With HISS, we obtain for H-decorated O vacancy near the interface of amorphous HfO2 on amorphous SiO2 (1.2 Å into the a-HfO2 from interface 1) (remark: one site in one model; a nearby site is lower; a lower state of another sort isn't counted; a lower structure may be missing; the passivant doesn't stay bonded at the defect; includes a wider rearrangement of the stack; not checked against measurements) a binding energy with respect to atomic H (positive = exothermic binding) at EF = EV of amorphous HfO2 of 6.36 eV and an energy gain on capture of a free H atom (positive if bound), Fermi level at the centre of the a-HfO2 gap of 3.18 eV. With HSE06 hybrid DFT, we obtain for missing O atom near the interface of amorphous SiO2 with amorphous InGaZnO4 (with the Fermi level at the a-InGaZnO4 VBM and O2 molecules as reference state, 3.0 Å into a-SiO2 from interface 2, 2 silicon neighbors) (remark: one site in one model; not converged with the cell's size; not checked against measurements) a ΔHf (q = +2) of -2.45 eV. Calculations on the reaction N-H* + Ru(dmbd)(CO)3 → N-Ru(CO)3(dmbd·H)* (Ru(dmbd)(CO)3 = tricarbonyl(2,3-dimethylbutadiene)ruthenium) on AlN(0001), with NH2 on three in four of the top Al atoms and NH3 on the rest (1.00 nm² cell) with HSE06-D3(BJ)//r²SCAN+rVV10 (remark: r2SCAN+rVV10 missed its lab check on barriers; the polar slab has an unscreened field) yield an activation barrier from the adsorbed state of 2.74 eV and an apparent activation energy relative to the separated reactants of 2.06 eV. With PBEsol + transition-state theory with r²SCAN vibrations, we obtain for osmium monosilicide (Pm-3m) (Os excess of 0.2 at.%) (remark: the same calculation in r2SCAN missed its lab check on diffusion in compounds; a lower path may exist) a -d ln D/d(1/kBT) at 300 °C, D being the net-transport (not tracer) diffusivity of Si of 2.12 eV, a lg D of Si at 100 °C, mass-transport diffusivity rather than tracer diffusivity, D in cm² s⁻¹ of -32.1, a lg D of Si at 300 °C, mass-transport diffusivity rather than tracer diffusivity, D in cm² s⁻¹ of -22.1 and a lg D of Si at 400 °C, mass-transport diffusivity rather than tracer diffusivity, D in cm² s⁻¹ of -19.4. Calculations on the reaction O(surface) + F2(g) → 2 F(surface) + 1/2 O2(g) on amorphous HfO2 with F (rearranged, 2.5 O replaced per nm², 2 F added per O removed) (cell area 1.20 nm²) with HSE06//r²SCAN+rVV10 (remark: not checked against measurements; a rebuilt layer, which a real surface needn't reach; one patch of a glass that a learned potential made; the slab may be too thin) yield an integral reaction energy at this coverage, averaged from zero coverage of -4.63 eV. Calculations on the removal of one surface atom as NH3(g) on β-Si3N4(0001) surface with NH2 and NH densities of 6.0 and 6.0 per nm², after 2.7 HCl per nm² were adsorbed (cell area 1.50 nm²) with HSE06//r²SCAN+rVV10 (remark: not checked against measurements; an upper bound) yield a minimum removal energy over the sites sampled, any ligands coming from the surface of 1.00 eV. With optB88-vdW//rev-vdW-DF2, we obtain for Al3Zr2 (Fdd2) (remark: not checked against measurements) a harmonic formation free energy at 200 °C of -0.497 eV atom⁻¹, a harmonic formation free energy at 300 °C of -0.491 eV atom⁻¹ and a harmonic formation free energy at 400 °C of -0.485 eV atom⁻¹. Calculations on an isolated pair of neutral Sc and La atoms (lowest electronic state found, head-on collision, by centre-of-mass energy) with scalar-relativistic LDA (remark: not checked against measurements) yield an internuclear separation at closest approach for E = 1000 eV of 0.607 angstrom and an internuclear separation at closest approach for E = 3000 eV of 0.4275 angstrom. Calculations on gaseous Mg(NCO)2 (name: bis(isocyanato)magnesium) with binary-encounter-Bethe (BEB) theory on Hartree-Fock orbitals with an ωB97M-V threshold (remark: not checked against measurements) yield a maximum total EI cross section of 10.9 Å² and an electron energy at the ionization cross section maximum of 86 eV. Calculations on a C atom (bonded to 2 C and F, and to Si of the surface) of intact adsorbed hexafluorobutadiene on bare C54-TiSi2(001) (coverage 0.64 per nm²) with RPBE ΔSCF on r²SCAN+rVV10 geometries (remark: not checked against measurements; the thin slab distorts; the surface is metastable, as it has a lower form; at best metastable, as a reacted form is lower) yield a core-level C 1s binding-energy shift (relative to C bonded to 2 C and F in gaseous C4F6, after adding the adsorbate-free surface's work function) of -4.24 eV. Calculations on gaseous HfCp(OEt)3 with PBE0-D3(BJ) yield a d_min(Hf-C), central atom to ligand of 2.512 angstrom, a maximum centre–ligand Hf–C bond distance of 2.523 angstrom, a Hf-O bond distance, center to ligand of 1.926 angstrom, an intrinsic atomic orbital charge on the central Hf of 1.49 e and a QTAIM charge on the central Hf of 2.55 e. Calculations on the band of the scissor of PH2 bonded to P (one mode per cell) at the reacting site after the step PH3(g) + H* → PH2* + H2(g) (at a surface P atom; with one H on each dimer) on H-covered In0.5Ga0.5P(001)-2×2 (simulation cell of 1.3 nm²) with rev-vdW-DF2 (remark: the product may have lower forms) yield a harmonic frequency ω of 1060 cm-1. Calculations on adsorbed cyclo-C(CH2CH3)(O)CCCHCHCH on the (321) surface of molybdenum with rev-vdW-DF2 yield a shortest C-Mo distance (adsorbate C, surface Mo) of 2.22 angstrom, a shortest O-Mo distance (adsorbate O, surface Mo) of 2.07 angstrom, a longest carbon-carbon bond length in the adsorbate of 1.57 angstrom and a carbon–oxygen bond length in the adsorbate of 1.47 angstrom. Calculations on CH3F adsorbed on Ru/Si-terminated CsCl-type RuSi(110) with RPBE//rev-vdW-DF2 (remark: the same calculation in rev-vdW-DF2 missed its lab check) yield an adsorption energy E_ads (negative = bound) of 0.13 eV and a formation energy referenced to gas-phase CH4, HF and H2 of 1.34 eV. Calculations on the gas-phase dissociative ionization e⁻ + Et2S → CH3CH2SCH2CH2⁺ (rearranged) + H + 2 e⁻ (parent molecule: diethyl sulfide) with CCSD(T)//ωB97X-D3(BJ) (remark: not checked against measurements) yield a 0 K thermochemical threshold energy of 10.39 eV. Calculations on pseudomorphic Pd/Rh(111) with RPBE (remark: the same calculation in r2SCAN+rVV10 missed its lab check on wetting) yield a binding energy per atom of the first monolayer relative to free atoms (positive = bound) of 3.33 eV and an energy of the substrate-capped first monolayer relative to the uncapped overlayer, per film atom of 0.46 eV.